When a surface Mo atom (bonded to 10 Mo, and to 2 C of the adsorbate; 0.1 Å above the adsorbate-free surface's top heavy atom; one of 2 alike) beside intact adsorbed (benzene)(1,3-cyclohexadiene)ruthenium on pristine molybdenum (110) substrate (surface coverage 0.89 nm⁻²) is calculated with r2SCAN ΔSCF on r2SCAN+rVV10 geometries (remark: its lab check passed, but had no case like this; partly dissociated, with a bond stretched by over 18%), the Mo 3d5/2 core-level binding energy (CLBE, Fermi-level reference, aligned to one measured peak) is 227.67 eV, the Mo 3d5/2 CLS relative to the substrate component is -0.22 eV, the Mo 3d5/2 initial-state shift vs. the substrate line is -0.17 eV and the final-state component of the Mo 3d5/2 CLS (referenced to the substrate line) is -0.05 eV.

We ran r2SCAN+rVV10//rev-vdW-DF2 on the reaction Ir(C2H4)2(acac)* → Ir(C2H4)(acac)* + C2H4* on Ir(111) precovered with 15.5 Zn per nm² (1.61 nm² cell, acac: acetylacetonate) (remark: the same calculation in rev-vdW-DF2 missed its lab check on clean surfaces' barriers) and found that its activation barrier relative to the adsorbed reactant is 0.74 eV and its energy of the activated complex relative to the reactant in the gas phase is -0.29 eV.

When a Cl atom (bonded to Nb; Cl-Nb 2.32 Å; one of 2 alike) of intact adsorbed NbCl5 on hydroxylated monoclinic HfO₂ (1̄11) facet with 2.3 terminal OH and 2.3 μ-OH groups per nm² (surface coverage 0.76 nm⁻²) is calculated with PBEsol ΔSCF on r2SCAN+rVV10 geometries (remark: not checked against measurements; a bond of the surface opens), the Cl 2p3/2 core-electron binding-energy shift relative to molecular NbCl₅ in the gas phase, Cl bound to Nb, mean over 5 atoms is -1.87 eV.

When the reactant complex of the gas-phase ligand exchange Ta(CH3)3Cl2 + AlCl3 → Ta(CH3)2Cl3 + Al(CH3)Cl2 (singlet) is calculated with PW6B95-D3(BJ)//ωB97X-D3(BJ) (remark: not checked against measurements), the H(298 K) − ΣH(free reactants, 298 K) is -77.9 kJ/mol.